Simulation summary

compound & system & functional & remark & initial-state contribution to the O 1s binding energy shift from the average over O atoms in the defect-free film [eV] & O 1s binding energy shift without final-state effects, relative to the same atom in the absence of the defect [eV] \\
\hline
low-density a-InGaZnO$_{4}$ (ρ = 4.75 g/cm³) & O atom (bonded to 2 In and 1 Ga; 3.94 Å from the defect) at an O vacancy holding one H (charge +1; as H on metal; the missing O was bonded to 3 In; nearest metals In at 2.2 Å, In at 2.2 Å, In at 3.0 Å, Zn at 3.2 Å and In at 3.7 Å) & DFT (r2SCAN) & not checked against measurements; a learned potential made the glass; without the cell's charged background, about 0.2 eV higher per unit of positive charge; with the core hole its sign may differ & -0.05 & 0.05 \\